Simulation summary

B1 Li1 O3 Zn1 (space group P-1), Ga at the B position (site 2 of 2), sublattice concentration 1/8 by HSE06 (remark: doubtful: it includes the strain energy of another functional's geometry) -> substitutional energy 2.76 eV
Al1 Au3 Y4 (space group Pmm2), Zn at the Au position (site 1 of 3), sublattice concentration 1/12 by OFR2 (remark: doubtful: it includes the strain energy of another functional's geometry) -> substitutional energy 1.08 eV
C1 Cr2 N3 Ti2 (space group R-3m), neutral vacant Cr site, calculated in a cell of 32 atoms by r2SCAN -> DOS near E_F (about ±0.4 eV) 0.410 states/eV per atom, spin polarization near E_F 27.14 %, cell spin magnetic moment 15.02 μB, maximum site-projected spin moment 2.312 μB
In3 S6 Sc1 (space group P2_1/m), (010) surface plane, 3.8 Å slab by r²SCAN+D3(BJ)-ATM -> ionisation energy 6.69 eV
Nb1 Rh1 (space group P4/mmm), Pb at the Nb position, sublattice concentration 1/16 by HSE06 -> DOS near E_F (about ±0.4 eV) 0.658 states/eV per atom
clinohedrite (CaH2ZnSiO5), neutral vacant H site (site 2 of 2), calculated in a cell of 40 atoms by r²SCAN+D3(BJ) -> cell spin magnetic moment 1 μB, maximum site-projected spin moment 0.332 μB
Al9 Mn3 Si1 (space group P6_3/mmc) by vdW-DF2 (remark: doubtful: the moment doesn't fit the electron count, so bands are partly filled on this k-mesh) -> maximum site-projected spin moment 1.129 μB
M-YTaO4, (110) surface plane, 14.2 Å slab by HSE06 -> γ_surf 1.11 J/m²
tetragonal perovskite PbTiO3, Sr at the Pb position, sublattice concentration 1/8 by WC -> computed largest energy gap near the Fermi level 1.677 eV, computed energy gap between occupied and unoccupied states 1.677 eV
ordered Ga0.25Al0.75As0.25Sb0.75 (space group P3m1), (11-20) surface plane, 10.7 Å slab by PBEsol -> EA 4.01 eV
Ac1 N4 V1 Zn2 (space group I-42m), neutral antisite vanadium on the Ac sublattice, vs. pure elements, 32 atoms/cell by PBEsol -> formation energy E_f 3.39 eV
ordered Ba0.5Ca1.5Ge (space group Pmc2_1), (110) surface plane, 13.0 Å slab by optPBE-vdW -> computed smallest direct gap 0.270 eV
Co4 Mg1 Sn6 (space group I-42m) by r2SCAN -> computed bandgap energy 0.00 eV
Co2 Ge1 P1 Sr1 (space group I4mm), Pb at the Ge position, sublattice concentration 1/5 by r2SCAN -> substitutional energy 1.33 eV
TiV5Co5Ir (space group Cm) by PBEsol -> volumetric mass density 8.941 g cm⁻³, ⟨d_NN⟩ 2.471 Å, lattice constant a 13.60 Å, lattice parameter b 4.103 Å, length of lattice vector c 5.805 Å, lattice parameter β (conventional cell) 115.1 °
ordered K1.5Rb0.5GeI4 (space group Amm2) by r2SCAN -> computed bandgap energy 1.06 eV
Ag1 Ge3 Sr1 (space group I4mm), neutral vacant Sr site, calculated in a cell of 25 atoms by optPBE-vdW -> DOS near E_F (about ±0.4 eV) 0.339 states/eV per atom
Cu2 Hf1 Rb2 Te4 (space group C222) by HSE06 -> computed largest energy gap near the Fermi level 2.080 eV, computed energy gap between occupied and unoccupied states 2.080 eV
Ag1 F2 (space group Pbcn), (010) surface plane, 15.9 Å slab by HSE06 (remark: doubtful: it includes the strain energy of another functional's geometry) -> γ_surf 0.80 J/m²
double perovskite Ba2MoNiO6 (space group Fm-3m), neutral Ni-on-Mo antisite, 40-atom cell by r²SCAN+rVV10 (remark: not the ground state) -> maximum site-projected spin moment 1.746 μB
TlCuF3 (space group I4/mcm) by SevenNet-l3i5 (machine-learned potential) -> volume 15.0 Å^3/atom
Ba1 C1 O3 (space group Imm2), S at the O position (4-fold site), sublattice concentration 1/18 by r²SCAN+rVV10 -> computed largest energy gap near the Fermi level 4.283 eV, computed energy gap between occupied and unoccupied states 4.283 eV
HfZr3V2N6 (space group P-1), neutral N interstitial, 24-atom cell, from the pure elements by HSE06 (remark: doubtful: it includes the strain energy of another functional's geometry) -> formation energy E_f 3.42 eV
Hf1 O5 W1 (space group Pm), neutral vacant W site (site 2 of 2), calculated in a cell of 28 atoms by DD-RSH-CAM (remark: doubtful) -> computed largest energy gap near the Fermi level 1.740 eV, computed energy gap between occupied and unoccupied states 1.740 eV, cell spin magnetic moment 2 μB, maximum site-projected spin moment 0.789 μB
Si3 Ta1 Ti2 (space group P2/m), (100) surface plane, 8.4 Å slab by r²SCAN+SOC -> γ_surf 1.86 J/m²
Cu1 Ge1 Sc1 (space group P31m) by rMS-RPBEl -> DOS near E_F (about ±0.4 eV) 0.209 states/eV per atom
P1 Ta1 (space group I4_1md), neutral Ta self-interstitial, calculated in a cell of 36 atoms by r²SCAN+D3(BJ) -> computed energy gap between occupied and unoccupied states 0.000 eV
BaPd2Ge (space group R-3m) by PET-OMAD-S (machine-learned potential) -> formation enthalpy -0.65 eV atom⁻¹
Cu2 Ga1 Mn1 (space group Fm-3m), (110) surface plane, 8.3 Å slab by HSE06 (remark: doubtful: it includes the strain energy of another functional's geometry) -> γ_surf 1.15 J/m²
Nb1 Te4 (space group C2/c), Au at the Nb position, sublattice concentration 1/6 by HSE06 (remark: doubtful: it includes the strain energy of another functional's geometry) -> substitutional energy 3.15 eV
Al1 C2 N2 Nb3 (space group P3m1), neutral antisite N on the C sublattice (site 1 of 2), vs. pure elements, 32 atoms/cell by PBEsol -> formation energy E_f -2.13 eV
Mg3 Zr2 (space group R-3m), Cd at the Mg position (next to 9 Mg and 3 Zr), doped with 16.7% cadmium by r²SCAN+SOC -> DOS near E_F (about ±0.4 eV) 0.668 states/eV per atom